DFT results

compound  space group  method  net magnetic moment μ [μB/atom]
rhombohedral nickel aluminum oxide Ni18AlO38  R-3  r2SCAN  0.00
tetragonal niobium silicide Nb5Si2  P42/nmc  r2SCAN  0.00
monoclinic indium tantalum oxide InTaO2  Pm  r2SCAN  0.00
full-Heusler Ba2AuSb  -  r2SCAN+rVV10  0.00